Simulation summary

interstitial carbon close to the interface of SiO2 with the (1-100) face of 4H-SiC, defect bonded to 1 C and 3 Si at q = +2 and to 1 C and 2 Si at q = -2, located in amorphous SiO2 1.0 Å from interface 2 by TASK (remark: one site in one model; includes a wider rearrangement of the stack; the defect moves or rebonds away from this site; not converged with the cell's size; its depth differs with its charge; the same calculation in HSE06 missed its lab check) → thermodynamic charge-state transition energy (+2/0) measured from the valence band top of 4H-SiC 0.02 eV